* CoNiO3 (#148): r2SCAN meta-GGA largest spin moment on one atom 1.580 μB